Formula & System & Method & Remark & Result \\
\hline
tetragonal (P42/nmc) Hf0.5Zr0.5O2 with Ce on 6.25% of the cation sites & stress-free, one quasi-random Hf15Zr15Ce2O64 cell & HSE06 & the same calculation in r2SCAN+rVV10 missed its lab check; functionals disagree widely & mean static relative permittivity at constant strain 63.7; lowest principal low-frequency permittivity at constant strain, electronic plus ionic 19.1; intermediate principal value of the clamped static dielectric tensor 84.4; largest principal static dielectric constant at fixed strain 87.7 \\
amorphous Ga-Zn-O with Ga:Zn = 2:1 & Ga atom (neighbours O at 1.82, 1.85, 1.86 and 1.86 Å; nearest metal Zn at 2.93 Å), sample 1, generated by quenching, no defect introduced & r2SCAN & not checked against measurements; a learned potential made the glass & initial-state contribution to the Ga 1s binding energy shift from the average over Ga atoms in the defect-free film -0.50 eV \\
baddeleyite-type hafnium dioxide & substitutional Na impurity at the Hf site (Na_{Hf}), net spin moment: 3 μB for charge +2, 2 μB for charge +1 & HSE06 & the spin is unsure; the same atoms are lower as another defect; such energies were too low in their lab check & vertical PL energy, conduction band electron captured by the defect at q = +2 3.73 eV \\
amorphous Al2O3 bearing 7.2 OH groups per square nanometer & intact adsorbed GaCl3, surface coverage 0.90 nm⁻² & r²SCAN on r²SCAN+rVV10 geometries & one small patch, and a learned potential made the glass; the surface is metastable, as it has a lower form; a bond of the surface opens & vacuum-level shift upon adsorption (vs. the adsorbate-free surface) 0.87 eV \\